DFT results

At the r²SCAN level, Ru on Ge's site in rutile GeO2 (P42/mnm) (remark: this charge state isn't settled) shows a Bader charge on Ru for defect charge state q = +1 of 2.23 e.
At the r2SCAN+rVV10 level, Ru$_\text{i}$ in stibnite Sb$_2$S$_3$ shows a Bader charge on Ru for defect charge state q = +6 of 0.67 e, a Bader charge on Ru for defect charge state q = +3 of 0.64 e, a Bader charge on Ru for defect charge state q = +2 of 0.50 e, a Bader charge on Ru for defect charge state q = -2 of 0.18 e and a Bader charge on Ru for defect charge state q = -4 of -0.19 e.